DFT results

## gaseous Al(OH)(Me-amd)2, name: bis(N,N'-dimethylacetamidinato)(hydroxo)aluminium
ωB97X-D3(BJ) results
maximum N–Al–O valence angle: 122 °